Calculated properties

1. Ca3InO4 [No. 221], wavelength: 633, thickness: 10: PBEsol, for the best-conducting or the mean polarisation energy of the lowest-lying plasmon mode for the most conducting or the mean polarization 1.45 eV, ħω at interband Im ε = 1 (best-conducting or mean polarization) 2.57 eV